DFT results

r²SCAN gives NiAl8 (space group I4/mmm) a real part of the dielectric constant at a wavelength of 633 nm of -29 and a dielectric loss factor ε″ at 633 nm wavelength of 28.